Computed values

* F_i point defect near the interface of a-HfO2 on a-InGa3Zn2O8, depth of 5.4 Å in amorphous InGa3Zn2O8 from interface 1, 1 Ga neighbor(s) in charge state +1, 2 Zn neighbor(s) in charge state -1: HISS (remark: one site in one model; shallow levels aren't counted; includes a wider rearrangement of the stack; the defect moves or rebonds away from this site) stable charge with the Fermi level at the VBM of amorphous InGa3Zn2O8 1 e, stable charge with the Fermi level at the CBM of amorphous InGa3Zn2O8 -1 e
* O_i point defect near the interface of a-Al2O3 on a-InGa3Zn2O8, distance 5.8 Å into a-InGa3Zn2O8 from interface 1, bonding: 1 O (q = +2), 1 Ga + 2 In + 1 Zn (q = -2): DFT-r2SCAN (remark: one site in one model; shallow levels aren't counted; the defect moves or rebonds away from this site; its depth differs with its charge) stable charge with the Fermi level at the VBM of amorphous InGa3Zn2O8 2 e, stable charge with the Fermi level at the CBM of amorphous InGa3Zn2O8 -2 e